We ran DFT-PBEsol on MoRu4Al3 in P4/mmm and found that its lowest optical phonon at the zone centre (negative if imaginary) is 141.2 cm⁻¹.

When HfV3C4 in Pmm2 is calculated with DFT-PBEsol, the lowest optical phonon at the zone centre (negative if imaginary) is 98.29 cm⁻¹.

We ran HSE12 on magnesium nitride (Mg3N2) in P6_3/mmc ((0001) in-plane biaxial strain of -1.5%) and found that its lowest optical phonon at the zone centre (negative if imaginary) is 142.8 cm⁻¹.

We ran hybrid DFT (HSE06) on NiPdAu2In8 in I4/mmm and found that its lowest optical phonon at the zone centre (negative if imaginary) is 61.56 cm⁻¹.

When PtIr2Cu3 in P-6m2 (lattice fixed to that of PtNi2Cu3) is calculated with DFT (r2SCAN), the lowest optical phonon at the zone centre (negative if imaginary) is 51.20 cm⁻¹.

When Ni3Al in Fm-3m is calculated with DFT (LDA), the lowest optical phonon at the zone centre (negative if imaginary) is 194.8 cm⁻¹.

When Cd2Ag3 in Immm (uniaxial strain ∥ [001]: -3%) is calculated with DFT (r2SCAN), the lowest optical phonon at the zone centre (negative if imaginary) is 44.43 cm⁻¹.

We ran r²SCAN+D3(BJ) on VZrPtS6 in P3m1 (remark: doubtful: the result may have an error that comes from the set-up or the analysis) and found that its lowest optical phonon at the zone centre (negative if imaginary) is -174.9 cm⁻¹.

We ran DFT-PBEsol on Ba2MgS3 in P-3m1 (lattice fixed to that of Sr2MgS3) and found that its lowest optical phonon at the zone centre (negative if imaginary) is 83.24 cm⁻¹.

We ran DFT (r2SCAN) on CuSnAsSe in R3m and found that its lowest optical phonon at the zone centre (negative if imaginary) is 44.90 cm⁻¹.

When ordered GaP0.5Sb0.5 in P-4m2 is calculated with DFT (r2SCAN), the lowest optical phonon at the zone centre (negative if imaginary) is 77.37 cm⁻¹, the mean lattice thermal conductivity at 300 K is 27.95 W/(m K), the lattice thermal conductivity across the c axis at 300 K is 29.57 W/(m K), the lattice thermal conductivity along the c axis at 300 K is 24.70 W/(m K) and the mean lattice thermal conductivity at 300 K with a single isotope of each element is 28.86 W/(m K).

When tungsten carbide (WC) in Cmcm is calculated with hybrid DFT (HSE06), the lowest optical phonon at the zone centre (negative if imaginary) is 104.0 cm⁻¹.